Computed values

[DFT-PBEsol] Zn3Mg3Se4Te2 (P3m1): enthalpy of formation = -0.8 eV/atom